Simulation summary

wurtzite-type GaN with scandium substituted on 12.5% of the cation sites, zero stress, one Ga42Sc6N48 special quasirandom structure (SQS), single-domain / r2SCAN+rVV10 (remark: not checked against measurements) / elastic constant C11: 328 GPa / elastic constant C12: 139 GPa / elastic constant C13: 113 GPa / elastic constant C33: 332 GPa / elastic constant C44: 87 GPa
ligand exchange reaction [TiOCl3(OH)]²⁻ + Cl⁻ + H⁺ → [TiOCl4]²⁻ + H2O in water / ωB97M-V/SMD//B3LYP-D4 with no outer waters and a literature proton hydration energy (remark: not checked against measurements, and ωB97M-V/SMD's mean absolute error on binding constants is 8.1 log units) / log Keq at 25 °C: 7.2 / standard reaction Gibbs energy at 25 °C: -41.2 kJ/mol
gas-phase DEA reaction SiF(NH2) + e⁻ → Si(NH2) + F⁻ / r2SCAN-D4//ωB97X-D3(BJ) (remark: not checked against measurements) / 0 K thermochemical threshold energy: 2.93 eV
silanol-terminated SiO2 (α-cristobalite, (101) face) with 4.9 single ≡Si–OH sites per nm², C atom (bonded to H, 2 C and Mg; one of 7 alike) of intact adsorbed MgCp2, areal coverage of 0.61 per square nanometer / r2SCAN ΔSCF on r2SCAN+rVV10 geometries (remark: not checked against measurements; partly dissociated, with a bond stretched by over 18%) / C 1s BE shift from Cp2Mg vapor (reference atom: C bonded to H, 2 C and Mg): -0.48 eV / initial-state part of the C 1s shift (relative to C bonded to H, 2 C and Mg in gaseous MgCp2): 0.20 eV / final-state (screening) part of the C 1s shift (relative to C bonded to H, 2 C and Mg in gaseous MgCp2): -0.68 eV
gas-phase ion-pair formation e⁻ + AlMe2(GeH3) → AlMe(GeH3)⁺ + CH3⁻ + e⁻ / ωB97M-V//ωB97X-D3(BJ) (remark: not checked against measurements) / 0 K thermochemical threshold energy: 9.58 eV
alpha-Al2O3, hydrogen interstitial (H_{i}), total spin moment of 0 μB in the +1 charge state and 1 μB in the 0 charge state / DFT-r2SCAN (remark: one charge is never the lowest (negative U); one vibration describes it poorly; from an extrapolated curve; such values missed their lab check) / S (q = 0, from the q = +1 geometry): 56
clean InP(110) surface, surface In atom (bonded to 3 P, and to Cl of the adsorbate; 0.3 Å below the adsorbate-free surface's top heavy atom) beside reacted HCl (split into Cl (on In) and H (on P)), areal coverage of 0.68 per square nanometer / r2SCAN ΔSCF on r2SCAN+rVV10 geometries (remark: its lab check passed, but had no case like this; other products may be lower) / binding energy offset of the indium 3d5/2 photoemission peak from the substrate's own peak: -0.33 eV / initial-state component of the In 3d5/2 binding energy shift with respect to the substrate line: -0.61 eV / final-state contribution to the In 3d5/2 core-level shift relative to the substrate peak: 0.28 eV
amorphous InGaZnO4 quenched at 3 K/ps, In atom (bonded to 6 O; 2.85 Å from the defect) at interstitial H (charge +1; as a hydroxyl; nearest metals Ga at 2.3 Å, In at 2.5 Å, In at 2.8 Å, In at 3.1 Å and Zn at 3.2 Å) / DFT-r2SCAN (remark: not checked against measurements; a learned potential made the glass; without the cell's charged background, about 0.2 eV higher per unit of positive charge; with the core hole its sign may differ) / initial-state In 1s binding energy relative to the average for indium in the defect-free film: 0.06 eV / initial-state contribution to the In 1s binding energy shift, referenced to the same atom with no defect present: 0.00 eV
SiF3I_ads → SiF3_ads + I_ads on silicon-terminated Mo3Si(110) / optB88-vdW//rev-vdW-DF2 (remark: not checked against measurements) / reaction energy at infinite separation of the adsorbed species: -1.12 eV
an 8-layer stack of H-MoTe2 in AbA BcB CaC AbA BcB CaC AbA BcB stacking, sites lettered from the bottom, anions in capitals / HSE06 on r2SCAN+rVV10 geometries (remark: not checked against measurements) / contribution of layer 6 from the bottom to the valence band maximum: 0.00 % / contribution of layer 7 from the bottom to the valence band maximum: 1 % / contribution of layer 8 from the bottom to the valence band maximum: 99 % / conduction band edge Ec at 0.60 of the Γ–K distance from the zone center, relative to the vacuum level on the upper side: -4.088 eV / fraction of the CBM probability density in layer 1 from the bottom: 27 % / fraction of the CBM probability density in layer 2 from the bottom: 40 %
the 180° domain wall on (11-20) in wurtzite MgS, the armchair inversion boundary / r2SCAN+rVV10 / average length of the bonds formed by Mg within a ferroelectric domain: 2.445 Å / average magnesium bond length at the domain wall: 2.444 Å / mean magnesium bond length at the transition state of the moving domain wall: 2.437 Å
gas-phase dissociative electron attachment e⁻ + ZrF4(SMe2) → ZrF3(SMe2)⁻ + F / r2SCAN-D4//ωB97X-D3(BJ) (remark: not checked against measurements; a ground state's spin is unsure) / 0 K thermochemical threshold energy: 6.38 eV
adsorbed SiH3SiH2 on Mo(110) with preadsorbed O at 10.7 atoms/nm², surface cell area 1.12 nm² / RPBE//rev-vdW-DF2 (remark: the same calculation in rev-vdW-DF2 missed its lab check on clean surfaces; the layer rearranges into a higher form than its reference, and a lower one may exist; an adsorbed state may be short-lived; the layer has a lower arrangement that the search missed) / E_form using SiH4 gas and H2 gas as references: -0.34 eV / adsorption energy relative to that on the clean surface (positive = destabilized): 1.25 eV
wurtzite-type Zn0.67Mg0.33O with beryllium substituted on 16.7% of the cation sites, fully relaxed, single Zn24Mg16Be8O48 SQS / r2SCAN+rVV10 (remark: not checked against measurements) / vL along c at constant D: 7.27 km/s
NH2/NH-terminated amorphous Si3N4 (4.3 NH2/nm², 4.3 NH/nm²), reaction N-H* + Ru(EtCp)(NC4H4) → N-Ru(EtCp)* + pyrrole (Ru(EtCp)(NC4H4) = (ethylcyclopentadienyl)(pyrrolyl)ruthenium) at a full inhibitor layer of acetylacetone (enol) (bound by Hacac + NH2* → C5H7O2* + NH3; 3.4 per nm²), 1.16 nm² supercell / rev-vdW-DF2//r2SCAN+rVV10 (remark: not checked against measurements; from a constrained structure, not a true saddle; its edge-sharing tetrahedra may be unusually reactive; one patch of a glass that a learned potential made; the slab has a lower form) / ETS relative to the separated reactants: 5.23 eV / transition-state energy relative to the adsorbed state: 5.88 eV / ETS(inhibited) − ETS(uninhibited), each at its best site: 4.93 eV
O vacancy near the o-Hf0.5Zr0.5O2(100)/a-SiO2 interface, interface 1, depth 5.7 Å into a-SiO2, 2 silicon neighbors / DFT-HSE06 (remark: one site in one model; a metastable level; includes a wider rearrangement of the stack; not converged with the cell's size; this method missed its lab check; includes rebonding) / vertical level above valence band of orthorhombic Hf0.5Zr0.5O2 (charge 0 to +1): 0.24 eV / Franck-Condon shift in the final state of the 0 → +1 charge transition: 2.75 eV / mass-weighted structural difference between the equilibrium geometries in charge states +1 and 0: 21.5 amu^½ Å